Computed values

When RbCa4P2As (space group P4/mmm) is calculated with HSE06, the density is 2.287 g/cm³, the mean distance to the nearest neighbour is 3.019 Å, the lattice constant a is 5.008 Å, the lattice constant c is 11.08 Å and the mean distance from the Ca site to its 4 nearest neighbours is 2.941 Å.
We ran r²SCAN on half-Heusler CoMnTe and found that its volume is 17 Å³/atom.
When Th3As4 (space group R-3m) is calculated with GGA-PBEsol, the lowest optical phonon at the zone centre (negative if imaginary) is 56.59 cm⁻¹.
We ran r²SCAN on Cl5Fr2NbSe (space group I4mm, #107) and found that its formation energy is -1.8 eV/atom.
When reidite-type hafnium silicate is calculated with HSE06, the theoretical band gap is 6.7 eV. Measurements on HfSiO4 (amorphous) find a band gap of 6.0 eV.
When GaSrY (space group P4/nmm, #129) is calculated with HISS+SOC, the theoretical band gap is 0.0 eV.
When calcium peroxide (space group Immm, #71) is calculated with PBE0-1/3, the theoretical band gap is 5.8 eV.
We ran r²SCAN+rVV10 on CoC2N2SeS (space group Cm) and found that its volume is 17 Å³/atom.
We ran GGA-PBEsol on Ag8Ni (space group I4/mmm, #139) and found that its formation energy is 0.1 eV/atom.
We ran r²SCAN on ordered Mg0.25Cd0.25Zn0.5Te (space group R3m, #160) and found that its lattice constant a is 4.455 Å, its lattice constant c is 43.98 Å, its density is 5.126 g/cm³ and its mean distance to the nearest neighbour is 2.693 Å.
When CuIO6Sr (space group P312, #149) (+1.5% uniaxial strain parallel to [1-100]) is calculated with HSE06, the largest spin moment on one atom is 1.092 μB.
We ran TM on BaCaAuSb (space group F-43m) and found that its theoretical smallest direct gap is 0.908 eV.